1. BaS<sub>16</sub>Ti<sub>8</sub> [No. 164]: r²SCAN+rVV10 real permittivity ε′ at 633 nm 6.9, optical dielectric constant (imaginary part, 633 nm) 9.5
2. Zr5Sn2Ge2 [Cmce]: r²SCAN imaginary dielectric function ε<sub>2</sub> (interband only) at 3 eV 15, imaginary dielectric function ε<sub>2</sub> (interband only) at 5 eV 9.8
3. Rb2As3 [Fmmm]: r²SCAN+rVV10 bulk modulus B 16 GPa
4. AmF<sub>8</sub>K<sub>3</sub> [No. 139]: r²SCAN valence band effective density of states N<sub>v</sub> at 300 K 7.8e+20 cm^-3, separation of the two highest valence bands in the VBM spin channel 0.53 eV, absolute energy difference between the majority- and minority-spin VBMs 0.63 eV
5. Ag<sub>4</sub>Mg<sub>3</sub>Y<sub>2</sub> [No. 164]: r²SCAN E<sub>form</sub> -0.24 eV/atom
6. Ag<sub>7</sub>MgSr<sub>2</sub> [No. 115]: r²SCAN calculated band gap 0.00 eV
7. In<sub>2</sub>Sr [No. 194]: r²SCAN 4d-projected local density of states at the Fermi level per eV per strontium atom 0.12, 5s-projected local density of states at the Fermi level per eV per indium atom 0.015, 5p-projected local density of states at the Fermi level per eV per indium atom 0.072
8. Ag<sub>3</sub>Au<sub>6</sub>Ga [No. 11]: r²SCAN calculated band gap 0.00 eV
9. C5H4Cl2Cu3N3 [P21/m]: r²SCAN+rVV10 energy separation between the two highest valence bands 0.00 eV
10. Mn<sub>4</sub>NbRh [No. 216]: r²SCAN 4d-projected local density of states at the Fermi level per eV per niobium atom 0.63, 3d-projected local density of states at the Fermi level per eV per manganese atom 0.50, 4d-projected local density of states at the Fermi level per eV per rhodium atom 0.53
11. Ag<sub>3</sub>MgY<sub>2</sub> [No. 164]: r²SCAN Fermi-level density of states 0.62 per eV per atom
12. At<sub>6</sub>CsPa [No. 166]: r²SCAN+rVV10 mean Bader charge on cesium atoms 0.84 e, mean Bader charge on protactinium atoms 1.97 e, mean Bader charge on astatine atoms -0.47 e
13. Pt<sub>8</sub>Ti [No. 139]: r²SCAN (remark: metallic, and in good metals electrons carry most of the heat) electronic thermal conductivity from the Wiedemann–Franz law at 300 K 60 W/mK, bulk/shear modulus ratio 2.91, longitudinal sound velocity 4.45 km s⁻¹, shear wave velocity 2.16 km s⁻¹, average acoustic velocity 2.43 km s⁻¹, Debye temp. 292 K, minimum phonon thermal conductivity 0.80 W/mK
14. Ca<sub>2</sub>Pd<sub>2</sub>Zn<sub>15</sub> [No. 166]: r²SCAN imaginary dielectric function ε<sub>2</sub> (interband only) at 0.5 eV 152, imaginary dielectric function ε<sub>2</sub> (interband only) at 0.75 eV 89, imaginary dielectric function ε<sub>2</sub> (interband only) at 1 eV 67, imaginary dielectric function ε<sub>2</sub> (interband only) at 1.25 eV 46, imaginary dielectric function ε<sub>2</sub> (interband only) at 1.5 eV 27, imaginary dielectric function ε<sub>2</sub> (interband only) at 2 eV 15
15. Br<sub>6</sub>GaKU [No. 163]: r²SCAN+U volume 38.7 Å^3/atom
16. ClCuErO<sub>6</sub>Te<sub>2</sub> [No. 14]: r²SCAN (remark: 4f levels left out) convex hull distance ΔE<sub>hull</sub> 0.0 meV per atom, calculated density 5.73 g/cc, net magnetic moment excluding 4f moments 0.00 μB per formula unit
17. Rb2CoS2 [Ibam]: r²SCAN+rVV10 separation of the two highest valence bands in the VBM spin channel 0.04 eV
18. C<sub>9</sub>H<sub>16</sub>O<sub>4</sub> [No. 2]: r²SCAN+rVV10 modulus of rigidity (G) 6.5 GPa, Young's modulus 16.9 GPa, Poisson ratio (ν) 0.31, calculated density 1.38 g/cc, hydrostatic bulk modulus 13.5 GPa, universal anisotropy 2.3
19. Au<sub>6</sub>BaGe<sub>4</sub> [No. 1]: r²SCAN average QTAIM atomic volume of Ba 25.2 Å3, average QTAIM atomic volume of Au 23.6 Å3, average QTAIM atomic volume of Ge 18.1 Å3
20. CuGaSiTi [No. 129]: r²SCAN bulk modulus B 128 GPa
21. CaPtSn [No. 62]: r²SCAN real permittivity ε′ at 633 nm -4.0, optical dielectric constant (imaginary part, 633 nm) 12
22. Br<sub>2</sub>Sn [No. 176]: r²SCAN+rVV10 shifted to the HSE06 gap refractive index at 589 nm (E ⊥ c) 2.45, RI at 589 nm (along c) 2.58
23. Mg2HfTaN4 [P2/m]: r²SCAN product of resistivity and electron mean free path along the least favourable axis 30.8 ×10⁻¹⁶ Ω m²
24. K3Ce2YO6 [C2/m]: r²SCAN+U shifted to the HSE06 gap refractive index along c* at a wavelength of 589 nm 1.81, refractive index at 589 nm for light polarized along b 1.89, refractive index for 589 nm light polarised parallel to the a-axis 1.89
25. AuMg<sub>2</sub>Pt [No. 123]: r²SCAN CIE L* 90, CIELAB a* (+ red, − green) 0.00, CIELAB b* (+ yellow, − blue) 1, metric chroma C*<sub>ab</sub> 1
26. Cu<sub>4</sub>In<sub>2</sub>MgZn [No. 123]: r²SCAN imaginary dielectric function ε<sub>2</sub> (interband only) at 0.5 eV 29, imaginary dielectric function ε<sub>2</sub> (interband only) at 0.75 eV 11, imaginary dielectric function ε<sub>2</sub> (interband only) at 1 eV 5.1, imaginary dielectric function ε<sub>2</sub> (interband only) at 1.25 eV 7.8, imaginary dielectric function ε<sub>2</sub> (interband only) at 1.5 eV 19, imaginary dielectric function ε<sub>2</sub> (interband only) at 2 eV 28
27. BiGa<sub>2</sub>In<sub>4</sub> [No. 65]: r²SCAN volume 25.5 Å^3/atom
28. AuIn<sub>3</sub>Sr [No. 107]: r²SCAN electric field gradient V<sub>zz</sub> at Sr 3.67 ×10²¹ V/m², Sr quadrupolar asymmetry parameter η<sub>Q</sub> 0.00, Sr NQCC (absolute value) 27.1 MHz, highest nuclear quadrupole resonance frequency of strontium 4.52 MHz
29. La2RuAuN [P4/mmm]: r²SCAN Ru NQCC (absolute value) 237 MHz, highest nuclear quadrupole resonance frequency of ruthenium 71.1 MHz, electric field gradient V<sub>zz</sub> at N -3.12 ×10²¹ V/m², N quadrupolar asymmetry parameter η<sub>Q</sub> 0.00, N NQCC (absolute value) 1.54 MHz, highest nuclear quadrupole resonance frequency of nitrogen 1.16 MHz
30. CrB-type CaSi: r²SCAN elastic constant C<sub>11</sub> 104 GPa, elastic constant C<sub>12</sub> 30.5 GPa, elastic constant C<sub>13</sub> 30.4 GPa, elastic constant C<sub>22</sub> 102 GPa, elastic constant C<sub>23</sub> 29.0 GPa, elastic constant C<sub>33</sub> 127 GPa
31. AuRhTe<sub>4</sub> [No. 12]: HSE06 calculated band gap 0.00 eV
32. BiBr<sub>6</sub>Cs<sub>2</sub>In [No. 14]: r²SCAN+rVV10 electric field gradient V<sub>zz</sub> at Cs 2.45 ×10²¹ V/m², Cs quadrupolar asymmetry parameter η<sub>Q</sub> 0.65, Cs NQCC (absolute value) 0.203 MHz, highest nuclear quadrupole resonance frequency of cesium 0.042 MHz, electric field gradient V<sub>zz</sub> at Bi -2.78 ×10²¹ V/m², Bi quadrupolar asymmetry parameter η<sub>Q</sub> 0.27